We ran PBEsol on Ag (+3% shear strain between [001] and [110]) and found that its avg. NN distance rNN is 2.835 Å, its shortest Ag nearest-neighbour distance is 2.835 Å and its first-shell Ag bond distance (max.) is 2.896 Å.
We ran PBEsol on ZrHf₂C₃ (#71) (on the lattice of ZrTa2C3) and found that its avg. NN distance rNN is 2.247 Å and its mean distance between the hafnium site and the 6 closest atoms is 2.251 Å.
We ran PBEsol on CuAg2Sn (Fm-3m) (on the lattice of LiAg2Sn) and found that its avg. NN distance rNN is 2.835 Å and its mean distance between the copper site and the 8 closest atoms is 2.835 Å.
We ran PBEsol on cubic AlP (+2.25% shear strain between [001] and [110]) and found that its avg. NN distance rNN is 2.362 Å, its shortest P nearest-neighbour distance is 2.362 Å and its first-shell P bond distance (max.) is 2.381 Å.
When BaO (Fm-3m) (on the lattice of SrO) is calculated with PBEsol, the avg. NN distance rNN is 2.567 Å and the mean distance between the barium site and the 6 closest atoms is 2.567 Å.
We ran PBEsol on YAuSn (P63mc) (on the lattice of YAuGe) and found that its avg. NN distance rNN is 2.719 Å and its mean distance between the tin site and the 3 closest atoms is 2.640 Å.
When Ga (Cmce) (+5.4% shear strain between [010] and [001]) is calculated with PBEsol, the avg. NN distance rNN is 2.486 Å, the shortest Ga nearest-neighbour distance is 2.467 Å and the first-shell Ga bond distance (max.) is 2.785 Å.
We ran PBEsol on Al (+1% uniaxial strain along [110], other dimensions held) and found that its avg. NN distance rNN is 2.839 Å, its shortest Al nearest-neighbour distance is 2.839 Å and its first-shell Al bond distance (max.) is 2.867 Å.
We ran PBEsol on D022-TiGa₃ (on the lattice of TiAl3) and found that its avg. NN distance rNN is 2.698 Å and its mean distance between the gallium site and the 12 closest atoms is 2.810 Å.
We ran PBEsol on SrBi2O6 (P-31m) (on the lattice of SrSb2O6) and found that its avg. NN distance rNN is 2.118 Å and its mean distance between the bismuth site and the 6 closest atoms is 2.078 Å.
We ran PBEsol on Li (Im-3m) (-2.25% biaxial strain in the (111) plane, other dimensions held) and found that its avg. NN distance rNN is 2.915 Å, its shortest Li nearest-neighbour distance is 2.915 Å and its first-shell Li bond distance (max.) is 2.974 Å.
We ran PBEsol on 3C-SiC (F-43m) (+3% biaxial strain in the (110) plane, other dimensions held) and found that its avg. NN distance rNN is 1.911 Å, its shortest Si nearest-neighbour distance is 1.911 Å and its first-shell Si bond distance (max.) is 1.937 Å.
When fluorite-type SrCl₂ (#225) (+1% biaxial strain in the (110) plane, other dimensions held) is calculated with PBEsol, the avg. NN distance rNN is 3.007 Å, the shortest Cl nearest-neighbour distance is 3.007 Å and the first-shell Cl bond distance (max.) is 3.021 Å.
When HgF2 (Fm-3m) (-2.4% uniaxial strain along [111], other dimensions held) is calculated with r²SCAN, the avg. NN distance rNN is 2.359 Å, the shortest F nearest-neighbour distance is 2.359 Å and the first-shell F bond distance (max.) is 2.399 Å.
We ran r²SCAN on InAl₂NAs₂ (#119) (+2% biaxial strain in the (001) plane, other dimensions held) and found that its avg. NN distance rNN is 2.290 Å, its shortest In nearest-neighbour distance is 2.587 Å and its first-shell In bond distance (max.) is 2.587 Å.
When cubic Rb₂GeF₆ (#225) is calculated with r²SCAN, the avg. NN distance rNN is 2.080 Å and the mean distance between the germanium site and the 6 closest atoms is 1.812 Å.
When β-cristobalite SiO₂ (#122) (+2% uniaxial strain along [001], other dimensions held) is calculated with PBEsol, the avg. NN distance rNN is 1.622 Å, the shortest O nearest-neighbour distance is 1.622 Å and the first-shell O bond distance (max.) is 1.622 Å.
When InScAl₂N₄ (#82) (on the lattice of InGaAl2N4) is calculated with PBEsol, the avg. NN distance rNN is 1.922 Å and the mean distance between the scandium site and the 4 closest atoms is 2.053 Å.
When zinc-blende GaP (F-43m) (+2.4% biaxial strain in the (001) plane, other dimensions held) is calculated with PBEsol, the avg. NN distance rNN is 2.393 Å, the shortest Ga nearest-neighbour distance is 2.393 Å and the first-shell Ga bond distance (max.) is 2.393 Å.
We ran PBEsol on TiCoAg₂ (#99) (on the lattice of TiCoCu2) and found that its avg. NN distance rNN is 2.428 Å and its mean first-shell distance at the Ag site is 2.649 Å.
We ran PBEsol on TiCu (P4/mmm) (on the lattice of MoCu) and found that its avg. NN distance rNN is 2.555 Å and its mean distance between the titanium site and the 12 closest atoms is 2.669 Å.
We ran PBEsol on TiTaCN (P4/mmm) (on the lattice of HfTaCN) and found that its avg. NN distance rNN is 2.229 Å and its mean distance between the titanium site and the 6 closest atoms is 2.235 Å.
When hawleyite (CdS) (+2.25% biaxial strain in the (110) plane, other dimensions held) is calculated with PBEsol, the avg. NN distance rNN is 2.556 Å, the shortest S nearest-neighbour distance is 2.556 Å and the first-shell S bond distance (max.) is 2.563 Å.
We ran PBEsol on rock-salt ZrC (Fm-3m) (+2.25% shear strain between [110] and [001]) and found that its avg. NN distance rNN is 2.334 Å, its shortest Zr nearest-neighbour distance is 2.334 Å and its first-shell Zr bond distance (max.) is 2.335 Å.